Calculated properties

Formula, Space group, System, Method, Remark, Result
Ti2TaVN2, No. 99, -, MS1, -, R(589 nm) 54.82 %; index of refraction at 589 nm 2.807; absorption index k at 589 nm 3.218; index of refraction at 193 nm 1.628; absorption index k at 193 nm 2.297
Pd2Sn, No. 36, -, DFT-PBEsol, without LO-TO splitting, ω_max(Γ) 212 cm-1
CSi4, No. 44, -, DFT (LDA), "doubtful: the k-mesh, or the interpolation on it, may be too coarse", density of states within about 0.2 eV of the Fermi energy 0.058 states/eV per atom
GeSnSTe, No. 160, -, DFT-PBEsol, -, heat of formation -0.26 eV atom⁻¹
Al3BiTe2, I4/mmm, -, AM05, -, density of states within about 0.2 eV of the Fermi energy 0.319 states/eV per atom
Al2MoO6, P-31m, -, PET-OMat-S+D3(BJ) (machine-learned potential), -, C44 207.6 GPa; isotropic Poisson ratio (VRH) 0.217; polycrystalline P-wave velocity 9.713 km s⁻¹; S-wave velocity of the polycrystalline material 5.838 km s⁻¹; Debye temperature derived from elastic moduli 911.1 K
SnGeS2Se2, Cm, +1% biaxial strain in the (100) plane, AK13, -, computed bandgap 1.24 eV
C6H6O4, P21, at 2 GPa, MVS, -, computed Eg^dir 3.675 eV